| Compound | Symmetry | Theory | Volume per atom [Å^3/atom] |
|---|---|---|---|
| NiIrSi2 | Pmn21 | LDA | 12.9 |